the reaction Al(C2H5)2(Cp)* → Al(C2H5)(Cp)* + C2H5* on Al/Cu-terminated θ-CuAl2(101) was studied in rev-vdW-DF2, where its Al-C distance in the transition state (breaking bond) equals 2.18 Å, its magnitude of the transition state's imaginary frequency (rigid slab) equals 88 cm-1, its net Bader charge on the adsorbate in the transition state equals -0.26 e and its zero-point correction to the forward barrier equals 0.00 eV.
Al(C2H5)3* dissociation to Al(C2H5)2* and C2H5* on the Al-terminated RuAl(100) surface at a precoverage of 11.2 F nm⁻² (surface cell area 1.07 nm²) was studied in rev-vdW-DF2 (remark: the layer rearranges into a higher form than its reference, and a lower one may exist), where its Al-C distance in the transition state (breaking bond) equals 3.17 Å, its magnitude of the transition state's imaginary frequency (rigid slab) equals 53 cm-1, its net Bader charge on the adsorbate in the transition state equals 0.28 e and its zero-point correction to the forward barrier equals -0.01 eV.